## AgP2 (P21/c), under biaxial strain of -1% in the (100) plane
HSE06 results
computed min. direct gap: 1.310 eV

## TiRuAuPt (Pmmm)
HSE06 results
density of states N(E) averaged over approximately EF ± 0.2 eV: 0.521 states/eV per atom
Fermi velocity averaged over the Fermi surface: 4.095 10⁵ m/s